Simulation summary

r2SCAN, for the best-conducting or the mean polarisation predicts that HgCd2 [I4/mmm] has a ħω_p of the lowest plasmon (most conductive polarisation or polarisation average) of 7.38 eV.
r2SCAN meta-GGA gives RuO3 [#167] (remark: the magnetic order is undecided) a maximum local magnetic moment of 0.58 μB, a saturation magnetisation μ_0M_s of 0.00 T, an absolute spin polarisation at the Fermi level of 0.0 % and an energy of the lowest non-ferromagnetic order relative to the ferromagnetic state of -1 meV per magnetic atom.